Calculations on interstitial molecular O2 in low-density amorphous InGaZnO4 (ρ = 5.24 g/cm³) (void-adjacent site whose q = 0 configuration is triplet O2 with neither O metal-bound) with HSE06 (relaxed in HSE06) (remark: a learned potential made the glass; not checked against measurements, and a related check on crystals missed; one site in one model) yield a transition level below conduction band (-1/-2) of 0.73 eV.